crystal & symmetry & functional & remark & energy of formation [eV per atom] \\
\hline
orthorhombic Mo$_3$Rh$_5$ & Amm2 & r2SCAN-L & - & -0.20 \\
Sr2LuSbO6 & C2/m & DFT (PBEsol) & - & -2.76 \\
trigonal Al$_4$NAs$_2$P & P3m1 & HSE06 hybrid DFT & - & -0.56 \\
hexagonal Sc$_2$N & P6$_3$mc & rMS-RPBEl & - & -1.17 \\
monoclinic PbSiC & Cm & HSE06 hybrid DFT & - & 0.68 \\
tetragonal Mn$_2$RuAl$_3$ & P4/mmm & MACE-MPA-0 (machine-learned potential) & - & -0.42 \\
Rb4H2O2BrCl & Pm & r2SCAN meta-GGA & - & -1.70 \\
rhombohedral CaAl$_2$TiO$_6$ & R3 & vdW-DF-cx & doubtful: it includes the strain energy of another functional's geometry & -3.26 \\